Calculated properties

CaIrAl4Si2 (P4/mmm), +2.4% shear deformation between [100] and [001]; LDA; density of states within about 0.2 eV of the Fermi energy: 0.205 states/eV per atom
Ca2CuO3 (Immm), external pressure of 10 GPa; PBEsol; density of states within about 0.2 eV of the Fermi energy: 0.112 states/eV per atom